Computed values

| crystal | symmetry | case | functional | remark | result |
|---|---|---|---|---|---|
| tetragonal Gd$_5$Sr$_2$As$_3$Te$_4$ | I4/mmm | - | r²SCAN | - | largest atomic moment 7.05 μB; magnetisation 0.00 T; size of the spin polarisation at Fermi level 0.00 %; lead of parallel spins over the best other order -20 meV per magnetic atom |
| RbHf3TiN5 | R3m | - | GGA-PBEsol | - | bulk modulus 178 GPa |
| orthorhombic NbCa$_4$Li$_{10}$NaSi$_4$S$_{20}$ | I222 | - | r2SCAN+rVV10 | - | energy of formation -1.5 eV/atom |
| tetragonal Ga$_2$BeGeAs$_4$ | I-42m | - | HSE06 | - | theoretical band gap 1.4 eV |
| V2O5·3H2O | P1 | (001) surface | HSE06, with the vacuum from r2SCAN+rVV10 | - | electron affinity by HSE06 at the most stable face 6.69 eV |
| NaCu2Mn2V3O12 | C2/c | - | r²SCAN | - | volume 12 Å³/atom |
| K7NaSn8O12 | R3 | (10-11) surface | r²SCAN | may be polar | surface energy 0.5 J/m2 |
| monoclinic Th$_4$N$_5$H | P2/m | - | r²SCAN | - | theoretical band gap 1.9 eV |
| orthorhombic AlFe$_4$B$_4$ | Immm | - | r²SCAN | - | shear modulus 163 GPa; Young's modulus 396 GPa |
| La2Sc2Sn2O | I4/mmm | - | r²SCAN | - | largest atomic moment 0.19 μB; magnetisation 0.12 T; size of the spin polarisation at Fermi level 34 %; lead of parallel spins over the best other order 11 meV per magnetic atom |
| tetragonal Re$_2$Mo$_3$Ba$_3$Cs$_2$O$_{20}$ | I4$_1$/a | - | r²SCAN | - | mean linear thermal expansion at 300 K in the full quasi-harmonic approximation by r2SCAN 17.8 10⁻⁶/K; share of the positive part of the expansion at 300 K that modes with a negative Grüneisen parameter cancel, by r2SCAN 1 % |
| monoclinic Be$_{16}$Mg$_7$N$_{15}$ | C2/m | - | r²SCAN | - | theoretical band gap 2.0 eV |
| triclinic ordered Mg$_{2.75}$Zn$_{0.25}$PN | P1 | - | HSE06 | - | theoretical band gap 2.2 eV |
| orthorhombic PdBaS$_2$ | Cmcm | - | r²SCAN | - | density 4.94 g/cm³; energy above competing phases 6 meV/atom; cohesive energy 4.44 eV/atom |
| rhombohedral Pt$_7$Hf$_6$ScGe$_7$ | R3 | - | r²SCAN | - | volume 20 Å³/atom |
| orthorhombic ordered Ga$_{0.5}$Al$_{0.5}$P(110) slab | Pmc2$_1$ | - | r²SCAN | - | surface energy 0.8 J/m2 |
| orthorhombic ZnMgBaSe$_3$ | Cmcm | - | r2SCAN+rVV10 | - | net moment 0.0 μB/atom |
| LuBeAlO4 | Pnma | - | GGA-PBEsol | - | theoretical band gap 4.6 eV |
| monoclinic Al$_{24}$Ge$_5$TcO$_{48}$ | P2/m | - | r²SCAN | - | bulk modulus 191 GPa |
| tetragonal Ga$_5$FeSc(113) slab | P4/mmm | - | r²SCAN | - | surface energy 1.2 J/m2 |
| rhombohedral Au$_3$Pt$_2$ | R-3m | - | r²SCAN | - | net moment 0.0 μB/atom |
| Cu3Ga7Al4(NH3)4Te2Se16 | C2 | - | rev-vdW-DF2 | - | volume 19 Å³/atom |
| rhombohedral Cd$_7$Pt$_3$ | R3 | - | r²SCAN | - | energy of formation -0.3 eV/atom |
| hexagonal TaS | P-6m2 | - | GGA-PBEsol | - | volume 15 Å³/atom |